HfSe₂, two-dimensional (2D) nanosheet, biaxial strain ε_∥ = -0.8% by HSE06@PBE => EA 4.63 eV
MoTe2, sheet by MS2 => EA 3.76 eV
CaH₄HgO₄, two-dimensional (2D) nanosheet by rVV10 => EA 2.80 eV
InAsS₄, two-dimensional (2D) nanosheet, biaxial strain ε_∥ = +4% by r2SCAN+D3(BJ) => EA 6.56 eV